First-principles data

Q: What does transition-state theory on optB88-vdW//r2SCAN+rVV10 give for the reaction C6H11* + H2 → C6H12 + H* at a full inhibitor layer of 3-hexyne (bound by hexyne + H* → C6H11*; 3.0 per nm²) on hydroxylated m-ZrO₂(1̄11) surface (4.5 bridging OH/nm²) (supercell area 1.33 nm², p_gas = 10 Pa) (remark: r2SCAN+rVV10 missed its lab check on layers' densities and losses; the adsorbed and transition states count from slightly different forms of the surface; the reference surface relaxed to a lower form; with estimated vibrations)?
A: The log10(net TOF / s⁻¹) at 150 °C, without competing reactions is -30.5, the log10(net TOF / s⁻¹) at 250 °C, without competing reactions is -24.3, the log10(net TOF / s⁻¹) at 350 °C, without competing reactions is -20.1 and the log10(net TOF / s⁻¹) at 450 °C, without competing reactions is -17.0.

Task: estimate the transition-state theory on rev-vdW-DF2//r2SCAN+rVV10 result for the reaction HfCl4 → HfCl3* + Cl* at a full inhibitor layer of 3-hexyne (bound by hexyne → C6H9* + ½ H2; 3.2 per nm²), less one molecule per cell, on bare Ru(0001) (1.57 nm² cell, gas at 10 Pa) (remark: not checked against measurements; from a constrained structure, not a true saddle; the product can fall back, so it assumes a further step that takes 1 s; the top may be a constrained point on the way into the layer; with estimated vibrations).
Answer: log10(net TOF / s⁻¹) at 150 °C, without competing reactions -2.1, log10(net TOF / s⁻¹) at 250 °C, without competing reactions -4.2 and log10(net TOF / s⁻¹) at 350 °C, without competing reactions -5.6

Q: What does transition-state theory on HSE06-D3(BJ)//r2SCAN+rVV10 give for the reaction N-H* + BuCCH → N-(BuCCH·H)* (BuCCH = 1-hexyne) on amorphous Si₃N₄ with 4.3×10¹⁴ cm⁻² NH₂ and 4.3×10¹⁴ cm⁻² NH (supercell area 1.16 nm², p_gas = 10 Pa) (remark: r2SCAN+rVV10 missed its lab check on sticking probabilities; its edge-sharing tetrahedra may be unusually reactive; one patch of a glass that a learned potential made; the slab has a lower form; with estimated vibrations)?
A: The log10(net TOF / s⁻¹) at 150 °C, without competing reactions is -13.8, the log10(net TOF / s⁻¹) at 250 °C, without competing reactions is -11.4, the log10(net TOF / s⁻¹) at 350 °C, without competing reactions is -9.8 and the log10(net TOF / s⁻¹) at 450 °C, without competing reactions is -8.7.

Q: What does transition-state theory on r2SCAN+rVV10 give for the reaction Hf(NEtMe)4 → C12H31HfN4* + H* (by C-H scission; Hf(NEtMe)4 = tetrakis(ethylmethylamido)hafnium) at a full inhibitor layer of 3-hexyne (bound by hexyne → C6H9* + ½ H2; 2.7 per nm²) on clean (111) facet of Cu (supercell area 1.48 nm², p_gas = 10 Pa) (remark: not checked against measurements; a product has no bond to the surface, and might desorb; an unconfirmed saddle; assumes that the H is carried off; the inhibitors move aside, over an unknown barrier; with estimated vibrations)?
A: The log10(net TOF / s⁻¹) at 150 °C, without competing reactions is -12.4, the log10(net TOF / s⁻¹) at 250 °C, without competing reactions is -10.9 and the log10(net TOF / s⁻¹) at 350 °C, without competing reactions is -9.8.

Task: estimate the transition-state theory on rev-vdW-DF2//r2SCAN+rVV10 result for the reaction [O]* + MoCl5 → Cl* + [O]MoCl4 at a full inhibitor layer of butanoic acid (bound by nPrCOOH → C4H7O* + O* + ½ H2; 4.0 per nm²) on clean (110) facet of W (supercell area 1.48 nm², p_gas = 10 Pa) (remark: not checked against measurements; an unconfirmed saddle; with estimated vibrations).
Answer: log10(net TOF / s⁻¹) at 250 °C, without competing reactions -2.5, log10(net TOF / s⁻¹) at 400 °C, without competing reactions -1.2 and log10(net TOF / s⁻¹) at 550 °C, without competing reactions -0.3

Q: What does transition-state theory on optB88-vdW//r2SCAN+rVV10 give for the reaction O-H* + MoO2Cl2 → O-MoO2Cl* + HCl at a full inhibitor layer of trimethoxy(propyl)silane (bound by Si(nPr)(OMe)3 + H* → SiC5H13O2* + CH4O; 1.6 per nm²) on amorphous Ta₂O₅ surface bearing 4.7 OH groups per nm² (supercell area 1.27 nm², p_gas = 10 Pa) (remark: not checked against measurements; one patch of a glass that a learned potential made; the slab has a lower form; with estimated vibrations)?
A: The log10(net TOF / s⁻¹) at 250 °C, without competing reactions is 2.3, the log10(net TOF / s⁻¹) at 400 °C, without competing reactions is 1.6 and the log10(net TOF / s⁻¹) at 550 °C, without competing reactions is 1.2.

Task: estimate the transition-state theory on rev-vdW-DF2//r2SCAN+rVV10 result for the reaction Mo(C6H6)2 → C12H11Mo* + H* (by C-H scission) at a full inhibitor layer of acetylacetone (enol) (bound by Hacac → C5H7O2* + ½ H2; 3.3 per nm²), less one molecule per cell, on clean (110) facet of Mo (supercell area 1.54 nm², p_gas = 10 Pa) (remark: not checked against measurements; a spectator ligand has slipped on or left its metal; a structure isn't fully relaxed; assumes that the H is carried off; from a constrained structure, not a true saddle; with estimated vibrations).
Answer: log10(net TOF / s⁻¹) at 150 °C, without competing reactions -19.5, log10(net TOF / s⁻¹) at 250 °C, without competing reactions -15.9 and log10(net TOF / s⁻¹) at 350 °C, without competing reactions -13.5

Q: What does transition-state theory on rev-vdW-DF2//r2SCAN+rVV10 give for the reaction MoOF4 → MoOF3* + F* at a full inhibitor layer of (dimethylamino)trimethylsilane (bound by SiMe3(NMe2) + H* → SiC3H9* + C2H7N; 2.7 per nm²), less one molecule per cell, on amorphous Al₂O₃ surface bearing 7.2 OH groups per nm² (supercell area 1.11 nm², p_gas = 10 Pa) (remark: not checked against measurements; no saddle was found; one patch of a glass that a learned potential made; the product can fall back, so it assumes a further step that takes 1 s; the products lie above the transition state; the slab has a lower form; with estimated vibrations)?
A: The log10(net TOF / s⁻¹) at 250 °C, without competing reactions is -7.5, the log10(net TOF / s⁻¹) at 400 °C, without competing reactions is -9.0 and the log10(net TOF / s⁻¹) at 550 °C, without competing reactions is -9.9.